## monoclinic Ga$_{2}$B$_{3}$N$_{5}$ (space group Cm, monoclinic), biaxially strained by -1.5% in the (010) plane
rMS-RPBEl results
calculated minimum direct energy gap: 4.125 eV